| Compound | System | Theory | Remark | Result |
|---|---|---|---|---|
| zircon-type ZrSiO4 | Pt_{Si} | DD-RSH-CAM | - | most positive thermodynamically stable charge state 2 e; lowest stable net charge -4 e |
| Ta(CH3O)(NH2)* + H* → Ta(NH2)* + CH3OH* on the N-terminated ε-TaN(10-11) surface | - | r2SCAN+rVV10//rev-vdW-DF2 | this method puts whole depositions too far uphill | reaction energy at infinite separation of the adsorbed species 2.05 eV |
| 2×2 Al adatom structure of clean AlN(0001) | reaction N2H4(g) → NH2* + NH2* (dissociative adsorption; NH2 goes to the Al adatom and NH2 to the Al rest atom) at an adatom and the nearest rest atom (bare Al and bare Al), surface supercell of 1.00 nm² | transition-state theory on rev-vdW-DF2//r2SCAN+rVV10 | r2SCAN+rVV10 missed its lab check on barriers; an electron probably moves on adsorption; the surface has already gained unpaired spins | log₁₀ of the first-order rate constant for reaction from the adsorbed state, in s⁻¹, at 1100 °C 11.7; log₁₀ of the first-order rate constant for reaction from the adsorbed state, in s⁻¹, at 1350 °C 12.0; log₁₀ of the first-order rate constant for reaction from the adsorbed state, in s⁻¹, at 1600 °C 12.3 |
| BP:Sn (F-43m, [Sn] = 1.3×10²¹ cm⁻³, 3.12% of the B sublattice) | periodically repeated neutral dopants, lattice constants fixed at the undoped r2SCAN values | r²SCAN | the same calculation in HSE06 missed its lab check | relative SOC correction to m_opt for the undoped host with rigid bands at the same electron concentration n 0.0 % |
| amorphous InGaZnO_x (In/Ga/Zn molar ratio 1/2/1) | O atom (bonded to 1 In, 1 Ga and 1 Zn; 3.28 Å from the defect) at an O vacancy with one H 3.9 Å away (charge -1; as H on metal; the missing O was bonded to 1 In, 2 Ga and 1 Zn; the metals nearest to the vacant site are Ga at 1.8 Å, In at 2.0 Å, In at 2.2 Å, Zn at 2.5 Å and In at 3.2 Å) | r²SCAN | not checked against measurements; a learned potential made the glass; the structure isn't a minimum in HSE06; metals trap two of the electrons, and in HSE06 such forms are almost never as stable as charge +1; without the cell's charged background, about 0.2 eV higher per unit of positive charge; with the core hole its sign may differ | O 1s binding energy shift in the initial-state approximation, relative to the O mean in the pristine film 0.04 eV; initial-state oxygen 1s core-electron binding energy minus that of the same atom without the defect -0.12 eV |
| metal–ligand bond scission on Rh(100) (Rh(cyclo[CCHCHCHCH])(cod)* → Rh(cod)* + cyclo[CCHCHCHCH]*) | cod: 1,5-cyclooctadiene | r2SCAN+rVV10//rev-vdW-DF2 | this method puts whole depositions too far uphill; an adsorbate's ring lies on the surface, and has nearly left its metal | reaction energy at infinite separation of the adsorbed species 0.62 eV |
| the aqueous cleavage of the In-O bond of InCl2(H2O)-OIn(OH)2(H2O) (a cluster model of In2O3) by H3PO4 | 3 further explicit waters, etchant at 1 mol/L, a path on which the metal first binds the new group | ωB97M-V/SMD//B3LYP-D4 | this method missed its lab check; includes the metal's uptake of water; the metal may hold too few waters; forms with a further bridge, which can be much lower, were left out | complexation free energy at 25 °C (reactant complex minus separated reactants) -54.6 kJ/mol; relative Gibbs energy ΔG of the intermediate (bond uncleaved, incoming non-water group bound to the metal, 25 °C, separated reactants as zero) -100.0 kJ/mol; Gibbs free energy of TS2 (In–O bond cleavage with H transfer) relative to the separated reactants at 25 °C -63.9 kJ/mol; relative free energy of the product complex (PC) at 25 °C, with the sum of the isolated reactants set to zero -79.4 kJ/mol |
| Ge(100)-(2×1):H,OH with one of each on every dimer and all OH along the same edge of the row | W atom (in F5W; bonded to 5 F, and to O of the surface) of the adsorbed product of the step O-H* + WF6 → O-WF5* + HF, surface coverage 0.78 nm⁻² | HSE06 ΔSCF on r2SCAN+rVV10 geometries | not checked against measurements; the product may have lower forms; less sure, as electrons probably drifted into a level that the hole pulls down; less sure for a transition metal in a compound | W 4f7/2 BE shift from W with 6 bonded F neighbors in WF6 vapor -5.17 eV |
| AlH3F on Al-terminated D0₂₃-ZrAl3(110) | - | RPBE//rev-vdW-DF2 | the same calculation in rev-vdW-DF2 missed its lab check | formation energy with Al(s), HF(g) and H2(g) as reference states -1.86 eV |
| F-terminated amorphous SiO2 (4.1 F nm⁻²) | surface O atom (bonded to 2 Si, and to Hf of the adsorbate; 2.0 Å below the adsorbate-free surface's top heavy atom; one of 2 alike) beside intact adsorbed HfF4, surface coverage 0.69 nm⁻² | r2SCAN on r2SCAN+rVV10 geometries | one small patch, and a learned potential made the glass; the surface is metastable, as it has a lower form | Bader effective charge of oxygen in the ground state -1.61 e; Q_Bader of O (final state, incl. core-hole charge) -0.91 e; spread of the O 1s initial-state shifts across like atoms (highest minus lowest) 0.14 eV |
| Br adatom on H-terminated Si(111) (one H per top-layer Si atom) | coverage of 0.87 nm⁻² | r2SCAN+rVV10 | - | d_min(Br_ads-Si_surf) 2.30 Å |
| α-alumina | H_{i}-Si_{Al} associate, N↑ − N↓ equivalent to 1 μB at q = +1 and 0 μB at q = 0, higher-lying local minimum at q = 0 | r²SCAN | one charge is never the lowest (negative U); such energies were too low in their lab check | vertical emission energy for radiative capture of an electron by the defect in charge state +1 1.06 eV; vertical optical ionization energy, electron to the conduction band, initial charge state 0 5.76 eV; vertical optical emission energy, defect to valence band, charge 0 before capture 1.39 eV; vertical excitation energy from the VBM to the defect level, initial charge state +1 6.09 eV |
| near-interface Ga dangling bond (N3 backbonds) + NH2, SiO2 on polar GaN | in the GaN, 0.7 Å away from interface 1 with SiO2, gallium face (0001) | HISS | one site in one model; a lower structure may be missing; the passivant also bonds to other atoms; its depth differs with its charge; the same calculation in HSE06 missed its lab check | Fermi level position above the GaN VBM where the stable charge state changes between +2 and 0 1.09 eV |
| oxygen-vacancy–nitrogen complex near the interface of an amorphous Hf0.5Zr0.5O2 film on amorphous SiO2 | a-Hf0.5Zr0.5O2 side of interface 1, d = 1.2 Å | HSE | one site in one model; a nearby site is lower; a lower state of another sort isn't counted; a lower structure may be missing; not checked against measurements | ΔE of the passivation reaction with N2 molecules as reference, E_F = midgap of a-Hf0.5Zr0.5O2 (ΔE < 0 exothermic) 0.90 eV; E_reaction (passivation by NH3, −3/2 H2) at E_F = E_midgap of a-Hf0.5Zr0.5O2, negative for exothermic 2.01 eV |
| a-InGaZnO (In:Ga:Zn = 1:1:2) with one O atom replaced by F | O site, d(Zn–O) = 1.92, 1.95 Å and d(In–O) = 2.11 Å in the defect-free cell | r²SCAN | a learned potential made the glass; not checked against measurements; one site in one model | Fermi level, counted upwards from the conduction band minimum, at which the ion takes two electrons and parts into a neutral O vacancy and a distant ion (charge +1) 0.37 eV |
| adsorbed H2 on chd-precovered (1.8 nm⁻²) Ru(10-15) | 1.69 nm² cell, chd: 1,3-cyclohexadiene | r2SCAN+rVV10//rev-vdW-DF2 | the same calculation in rev-vdW-DF2 missed its lab check on clean surfaces; an adsorbed state may be short-lived; it may split as it lands; the clean surface's cell may differ in width | ΔΔE_ads vs. clean surface (positive = weaker binding) 0.06 eV |